Calculated properties

Within r2SCAN meta-GGA, triclinic Na<sub>4</sub>WO<sub>2</sub>N<sub>2</sub> [#2] is found to have an electron density of states mass of 0.69 m_e, an effective density of conduction states at 300 K of 1.5e+19 per cm³, a distance to the next conduction band of 0.87 eV, a hole mass of 6.4 m_e, a hole density of states mass of 9.9 m_e and an effective density of valence states at 300 K of 7.8e+20 per cm³.